Calculated properties

compound & space group & case & method & average volume per atom [A^3/atom] \\
\hline
Hf-Al compound Hf₂Al & I4/mmm & - & OFR2 & 20 \\
niobium tungsten molybdenum sulfide (NbWMoS₆) & P3m1 & under uniaxial strain of -3% in the [112̄0] direction & rVV10 & 19 \\
Mg-Ta-Au compound MgTaAu₆ & P4/mmm & - & HISS & 18 \\
Ar & Im-3m & at 2 GPa & PET-MAD-S 1.6+D3(BJ) (machine-learned potential) & 29 \\